crystal; space group; theory; result
Ba2CdSe2F2; P-4m2; DFT (r2SCAN); directionally averaged hole effective mass (harmonic mean) 0.920 m₀
MgTi3N; Pm-3m; DFT (r2SCAN); ΔH_f -0.8 eV atom⁻¹
YNiHgSi2; I-4m2; DFT (LDA); mean atomic volume 16 Å³ per atom
Ca2Au3Si; R-3m; HISS; electronic DOS in a window of about ±0.2 eV centered on the Fermi energy 0.316 states/eV per atom